| crystal | system | method | remark | electric quadrupole coupling constant C_Q of the ²H nucleus [MHz] | electric field gradient asymmetry parameter |
|---|---|---|---|---|---|
| low-density a-InGaZnO4 model with ρ = 5.24 g·cm⁻³ | H atom (of a hydroxyl; nearest O at 0.967 and 2.37 Å; its O has Zn at 1.98 Å (which has 4 O), In at 2.15 Å (5 O), In at 2.31 Å (4 O)) at interstitial H (charge -1; as a hydroxyl; nearest metals Zn at 2.5 Å, In at 2.7 Å, In at 2.7 Å, Zn at 3.1 Å and In at 3.3 Å) | DFT (r2SCAN) | such values missed their lab check, which had only other elements; a learned potential made the glass; it may ionize in a larger cell; metals trap two of the electrons, and in HSE06 such forms are almost never as stable as charge +1; includes a lasting rearrangement of the glass | 0.296 | 0.00 |